Computed values

| compound | symmetry | case | method | remark | result |
|---|---|---|---|---|---|
| Ir (iridium) | Fm-3m | vacancy-assisted cobalt migration, substitutional on the Ir site, paired with V_Ir | DFT-r2SCAN | - | QTAIM (Bader) net atomic charge of Co at the saddle point 0.53 e; local magnetic moment on Co in the transition state 1.86 μ_B; saddle-point relaxation volume -5.0 Å³; d_min(Co-Ir) at the TS 2.37 Å |
| amorphous InGaZnO4 (cooled at 3 K/ps) | - | O atom (bonded to 1 In, 1 Ga and 1 Zn at 1.82 to 2.12 Å), defect-free, quenched sample 5 | DFT-r2SCAN | such values missed their lab check; a learned potential made the glass | nuclear quadrupole coupling constant C_Q of ¹⁷O 3.77 MHz; asymmetry parameter η of the electric field gradient tensor 0.19 |
| gas-phase dissociative electron attachment e⁻ + n-C6H14 → nBu⁻ + C2H5 | - | parent molecule: hexane | B2GP-PLYP-D3(BJ)//ωB97X-D3(BJ) | not checked against measurements | 0 K thermochemical limit for the reaction 3.73 eV |
| fragmentation of gaseous C6F12O into (CF3)2CFCO and C2F5⁻ upon electron capture | - | parent molecule: perfluoro(2-methyl-3-pentanone) | ωB97M-V//ωB97X-D3(BJ) | not checked against measurements | 0 K thermochemical limit for the reaction 1.40 eV |
| amorphous Si-O-C network in which 9% of the atoms are C and none are H (model stoichiometry Si42C10O64) | - | one NH3 molecule | PBE0-D3(BJ) on r2SCAN+rVV10 geometries | not checked against measurements; the glass is a bond-switching model; for the intact gas, which may also react with the glass | energy of solution at the energetically preferred site (w.r.t. the free gas, negative means bound, median of 5 model cells) -1.06 eV |
| a-In-Ga-O (cation ratio In:Ga = 1:2) | - | O atom (of a hydroxyl; neighbours Ga at 1.97 Å (which has 5 O), Ga at 1.99 Å (6 O); H at 0.970 Å; 0.97 Å from the defect) at interstitial H (charge +1; as a hydroxyl; nearest metals Ga at 2.5 Å, Ga at 2.5 Å, Ga at 2.7 Å, Ga at 3.3 Å and Ga at 3.5 Å) | DFT-r2SCAN | not checked against measurements; a learned potential made the glass; without the cell's charged background, about 0.2 eV higher per unit of positive charge; with the core hole its sign may differ | O 1s binding energy shift without final-state effects, relative to the O average in the defect-free film 0.85 eV; initial-state O 1s core-level binding energy shift relative to the same atom in the defect-free structure 1.49 eV |
| amorphous In-Ga-Zn oxide (In:Ga:Zn = 2:1:3) | - | O atom (neighbours Ga at 1.88 Å (which has 5 O), Zn at 2.02 Å (5 O), In at 2.21 Å (6 O), In at 2.38 Å (4 O); 3.44 Å from the defect) at an O vacancy (charge 0; the missing O was bonded to 1 In, 1 Ga and 2 Zn; nearest metals Zn at 1.7 Å, In at 1.7 Å, Ga at 2.0 Å, Zn at 2.4 Å and Zn at 3.5 Å) | HSE06 on r2SCAN geometries | such values missed their lab check; a learned potential made the glass; it may ionize in a larger cell; includes a lasting rearrangement of the glass | nuclear quadrupole coupling constant C_Q of ¹⁷O -3.53 MHz; asymmetry parameter η of the electric field gradient tensor 0.57 |
| SiCl4 on Si-terminated Mo3Si(110) | - | - | rev-vdW-DF2 | - | adsorption-induced change in zero-point energy 0.02 eV; net Bader charge of the adsorbate -0.05 e; work function change upon adsorption at one adsorbate per 1.35 nm² -0.20 eV; highest harmonic wavenumber of the adsorbate 594 cm^-1 |
| bare W(110) | - | butanoic acid adsorbed, 1.13 nm² cell | optB88-vdW//r2SCAN+rVV10 | not checked against measurements; the adsorbed molecule has a nearly broken bond | molecular ΔE_ads (negative for binding) -1.97 eV |
| TiTaN2 | I4_1/amd | W_i defect, chemically ordered alloy | DFT-r2SCAN | - | Bader charge on W 0.42 e; W site moment, m(W) 0.0 μ_B; trace of the relaxation volume tensor 25.9 Å³; minimum W-N distance 2.00 Å; minimum W-Ti distance 2.26 Å; minimum W-Ta distance 2.55 Å |
| the gas-phase dissociative electron attachment e⁻ + SnHF2 → SnHF⁻ + F | - | - | PBE0-D3(BJ)//ωB97X-D3(BJ) | not checked against measurements | 0 K thermochemical limit for the reaction 2.27 eV |
| amorphous InGaZnO_x (In/Ga/Zn molar ratio 3/1/1) | - | Zn atom (bonded to 4 O at 1.91 to 2.31 Å), non-defective cell, melt-quench realization 3 | DFT-r2SCAN | such values missed their lab check; a learned potential made the glass | ⁶⁷Zn quadrupole coupling C_Q (eQV_zz/h) 39.8 MHz; asymmetry parameter η of the electric field gradient tensor 0.15 |